{"formula": "Mo₈WY₇F₄₈", "sg": "R3̄", "xc": "r2SCAN+U", "ρ [g/cm3]": 3.87, "E_compound − E_competing phases [meV/atom]": 49}
{"formula": "Zn₁₂Y", "sg": "I4/mmm", "xc": "r²SCAN", "ρ [g/cm3]": 7.37, "E_compound − E_competing phases [meV/atom]": 0, "cohesive energy [eV atom⁻¹]": 1.88, "N(EF) [per eV per atom]": 0.18}
{"formula": "α-quartz SiO2", "sg": "P3221", "case": "interstitial Mg", "xc": "the study of a defect (r2SCAN, against HSE06's band edges)", "defect formation energy for a midgap Fermi level, minimized over the allowed atomic chemical potentials [eV]": 1.51, "interstitial E_f at EF = Eg/2 (elemental chemical potential) [eV]": -0.24}
{"formula": "V₁₂NbCa₃O₃₂", "sg": "C2/m", "xc": "r2SCAN+U", "bulk modulus K [GPa]": 81}
{"formula": "DyTl", "sg": "Pm-3m", "xc": "r²SCAN", "E_f [eV atom⁻¹]": -0.45}
{"formula": "GaZnLa", "sg": "P6₃/mmc", "case": "compare: structure", "xc": "PBEsol against the same structure relaxed again", "PBEsol total energy minus that of the lower structure in the attempt's report [meV/atom]": 24}
{"formula": "Nd₂SiS", "sg": "I4₁/amd", "case": "(105) surface", "xc": "r2SCAN+rVV10", "E_surf [J/m^2]": 1.14}
{"formula": "V₇Ti₄NiO₂₈", "sg": "R3", "xc": "HSE", "theoretical minimum direct energy gap [eV]": 2.34}
{"formula": "Nb₄U₄C₇", "sg": "R3m", "case": "no spin", "xc": "r²SCAN", "E_f [eV atom⁻¹]": -0.43}
{"formula": "Rb₂GeTeO₆", "sg": "R3", "xc": "r2SCAN+rVV10", "ρ [g/cm3]": 5.10, "E_compound − E_competing phases [meV/atom]": 23, "cohesive energy [eV atom⁻¹]": 4.20}
{"formula": "AlKTe₂", "sg": "C2/c", "xc": "HSE06+D3", "E_f [eV atom⁻¹]": -0.90}
{"formula": "BaSi₂", "sg": "I4₁/amd", "xc": "r²SCAN", "ρ [g/cm3]": 4.14, "E_compound − E_competing phases [meV/atom]": 74, "cohesive energy [eV atom⁻¹]": 4.17, "N(EF) [per eV per atom]": 0.32, "experiment": "BaSi2 (orthorhombic BaSi2 type, Pnma): density = 3.54 g/cm³"}
{"formula": "Bi₄Au₂Ra", "sg": "P4₂/mnm", "case": "(110) surface", "xc": "r2SCAN+rVV10", "E_surf [J/m^2]": 0.49}
{"formula": "AgBSe₂", "sg": "I4̄2d", "xc": "HSE", "theoretical band gap [eV]": 2.62}
{"formula": "skutterudite RhAs₃", "case": "(100) surface, slab: large", "xc": "the study of adsorption in HSE06+D4 (starting from r2SCAN's structures)", "E_ads(C) from HSE06+D4 [eV]": 3.34}
{"formula": "NbWB", "sg": "Cmcm", "case": "(001) surface", "xc": "r²SCAN", "E_surf [J/m^2]": 3.84}
{"formula": "HgMg₁₁La", "sg": "C2/m", "xc": "r²SCAN", "total magnetic moment per atom [Bohr magnetons per atom]": 0.00}
{"formula": "ordered Ga₀.₇₅Al₀.₂₅N", "sg": "Cm", "xc": "DD-RSH-CAM with spin-orbit coupling", "theoretical band gap [eV]": 4.26, "experiment": "Ga0.75Al0.25N (alloy): optical gap = 4.2 eV (film, nanostructure, 10 K, approximate absorption edge, waveguide layer in GaN quantum dot heterostructure, photoluminescence excitation)"}
{"formula": "WTa₃₁Li₃₂O₆₄", "sg": "Cm", "xc": "r²SCAN", "E_f [eV atom⁻¹]": -2.56}
{"formula": "Mo₂O₃", "sg": "R3̄c", "xc": "r2SCAN+U", "E_f(V_O) at the surface [eV]": 4.68}
{"formula": "HfV2O6", "sg": "C2/m", "xc": "r2SCAN+U", "ρ [g/cm3]": 5.10, "E_compound − E_competing phases [meV/atom]": 57}
{"formula": "ordered Hg₀.₂₅Zn₀.₇₅Te", "sg": "P4̄3m", "case": "(100) surface", "xc": "r2SCAN+rVV10", "E_surf [J/m^2]": 0.50}
{"formula": "ThCu2Ge2", "sg": "C2/m", "xc": "r²SCAN", "G [GPa]": 66, "Young's modulus [GPa]": 168}
{"formula": "Sn₂Co₃", "sg": "R3̄m", "case": "(011̄2) surface", "xc": "r²SCAN", "E_surf [J/m^2]": 1.09}
{"formula": "Sr4Bi6O19", "sg": "I23", "case": "interstitial Li", "xc": "r²SCAN", "remark": "may include the filling of a band", "binding energy of an extra lithium atom to the host lattice [eV]": 2.72, "insertion voltage for a single Li atom [V]": 2.72}
{"formula": "Zr₄N", "sg": "Cmce", "xc": "r²SCAN", "bulk modulus K [GPa]": 118}
{"formula": "CdZn3O4", "sg": "P3m1", "xc": "r²SCAN", "G [GPa]": 31, "Young's modulus [GPa]": 87}
{"formula": "WCr₇Cs₂₄O₂₈", "sg": "P1", "xc": "HSE", "E_f [eV atom⁻¹]": -1.70}
{"formula": "UCo3Si2", "sg": "C2/m", "xc": "r2SCAN+rVV10", "remark": "the magnetic order is undecided", "total magnetic moment per atom [Bohr magnetons per atom]": 0.17}
{"formula": "hcp Sc", "sg": "P63/mmc", "case": "(10-13) surface", "xc": "r²SCAN", "workfunction [eV]": 3.10, "experiment": "Sc (hcp, P63/mmc): work function = 3.5 eV"}
{"formula": "Heusler SnMnCo₂", "case": "(331) surface", "xc": "r²SCAN", "E_surf [J/m^2]": 1.96}
{"formula": "Au₂Zr", "sg": "I4/mmm", "case": "(110) surface", "xc": "r²SCAN", "E_surf [J/m^2]": 1.21}